Computed values

Calculations on Sr2MnO4 (space group I4/mmm) (at 600 K) with r2SCAN+U yield a phonon frequency below which 50% of the heat is carried for a grain size of 100 nm of 106 cm-1 and a phonon frequency below which 90% of the heat is carried for a grain size of 100 nm of 405 cm-1. With r2SCAN, we obtain for ZnH4C4O4 (space group C2/c) a high-frequency dielectric constant of 2.47, an ε<sub>ionic</sub> of 1.40, an index of refraction of 1.57, a birefringence of 0.140, a R (below E<sub>g</sub>) of 0.049 and an α<sub>el</sub> of 10.5 Å³ per formula unit. Calculations on NaLuS2 (space group R-3m) (at 600 K) with r2SCAN yield a phonon thermal conductivity (κ<sub>ph</sub>) of 2.1 W/m·K, an isotopically pure lattice thermal conductivity of 2.1 W/m·K, a phonon thermal conductivity for a grain size of 100 nm of 1.7 W/m·K, a lattice thermal diffusivity of 1.1 mm²/s, a heat capacity at constant volume (C<sub>v</sub>) of 1.88 MJ/(m³ K) and a C<sub>v</sub>-weighted anharmonic phonon linewidth as % of frequency of 4.6. Calculations on ZrAuIn (space group F-43m) with r2SCAN (remark: signs depend on the cell's orientation) yield a d14 coefficient of 3.9 pC/N.